BLYP run on Zr3Si3N8 [R3] (remark: doubtful: it includes the strain energy of another functional's geometry) finished: heat of formation = -1.28 eV atom⁻¹
PBE+D4 run on rhombohedral MgNa2O6Si2 [R-3] (remark: doubtful: it includes the strain energy of another functional's geometry) finished: heat of formation = -2.40 eV atom⁻¹
DFT (r2SCAN) run on rhombohedral NbO6Pb2Ti [R3m] finished: heat of formation = -2.41 eV atom⁻¹
PET-OMat-S (machine-learned potential) run on orthorhombic N4V3Zr [Cmmm] (remark: not the ground state) finished: heat of formation = -1.15 eV atom⁻¹
PBE+D3(BJ) run on hexagonal HfS2Se2W [P-6m2] finished: heat of formation = -0.92 eV atom⁻¹
DFT (PBE) run on Ga3Ni3P4Cl4 [Imm2] finished: heat of formation = -0.40 eV atom⁻¹
TPSS run on Tl2ZnCl4 [P21] (remark: doubtful: it includes the strain energy of another functional's geometry) finished: heat of formation = -1.10 eV atom⁻¹
PET-OMat-S (machine-learned potential) run on rhombohedral LiS2Sc [R3m] finished: heat of formation = -1.53 eV atom⁻¹
PBE+U run on monoclinic BaF7InNi [C2/c] finished: heat of formation = -3.08 eV atom⁻¹
r²SCAN+rVV10 run on trigonal N3Sc2Y [P-3m1] finished: heat of formation = -2.15 eV atom⁻¹
DFT-LDA run on triclinic Ag4Co [P-1] finished: heat of formation = 0.31 eV atom⁻¹
DFT (PBE) run on tetragonal BaCaO6Zr2 [P4/mmm] (remark: doubtful: it includes the strain energy of another functional's geometry) finished: heat of formation = -3.29 eV atom⁻¹